First-principles data

* Ru2CeGe2 (I4/mmm, #139): r²SCAN density 8.87 g/cm³, energy above competing phases -66 meV/atom, cohesive energy 5.58 eV/atom, states at Fermi level 0.58 per eV per atom
* KBaCd2Tl2 (P63/mmc): r²SCAN density 6.57 g/cm³, energy above competing phases 40 meV/atom, cohesive energy 1.81 eV/atom, states at Fermi level 0.72 per eV per atom
* Zn4Pt7Na (I4/mmm, #139): r²SCAN density 15.61 g/cm³, energy above competing phases 85 meV/atom, cohesive energy 4.35 eV/atom, states at Fermi level 0.43 per eV per atom
* RhCa2H5 (P4/nmm, #129): r²SCAN density 3.35 g/cm³, energy above competing phases -12 meV/atom, cohesive energy 3.34 eV/atom [experiment: RhCa2H5 (fluorite-type metal lattice, Fm-3m): density 3.4 g/cm³]
* HgIBr (mercury(II) bromide iodide) (Pmn21, #31): r2SCAN+D4 density 6.01 g/cm³, energy above competing phases 35 meV/atom
* TaCuCs2Se4 (C2, #5): r2SCAN+rVV10 density 5.22 g/cm³, energy above competing phases -12 meV/atom, cohesive energy 4.26 eV/atom
* Cs2P4O11 (C2, #5): r²SCAN density 3.12 g/cm³, energy above competing phases -11 meV/atom, cohesive energy 5.04 eV/atom
* Ti2CsCl9 (R3m, #160), nonmagnetic calculation: GGA-PBE density 1.99 g/cm³, cohesive energy 3.75 eV/atom
* Ba3ScS4Cl (I4/mcm): GGA-PBE density 3.99 g/cm³, energy above competing phases 34 meV/atom, cohesive energy 4.75 eV/atom
* SnPbS2 (P21/m, #11): r²SCAN density 6.16 g/cm³, energy above competing phases 14 meV/atom, cohesive energy 3.56 eV/atom [experiment: SnPbS2 (teallite, Pnma): density 6.567 g/cm³ (calculated from X-ray cell)]
* Mn2CoF6 (P-1, #2): r2SCAN+U density 4.15 g/cm³
* MnK6S4 (P63mc, #186): r2SCAN+rVV10 density 2.19 g/cm³, energy above competing phases -18 meV/atom, cohesive energy 3.26 eV/atom
* α-hafnium nitride bromide: r2SCAN+D4 density 7.05 g/cm³, energy above competing phases 11 meV/atom
* CuRb2SbCl6 (Fm-3m, #225): r2SCAN+rVV10 density 3.54 g/cm³, energy above competing phases 19 meV/atom, cohesive energy 3.13 eV/atom
* CrBaSe3 (P63/mmc, #194): r²SCAN density 5.60 g/cm³, energy above competing phases 81 meV/atom, cohesive energy 3.94 eV/atom, states at Fermi level 0.93 per eV per atom
* IrCa2Si2 (C2/m, #12): r²SCAN density 5.33 g/cm³, energy above competing phases 25 meV/atom, cohesive energy 4.90 eV/atom, states at Fermi level 0.35 per eV per atom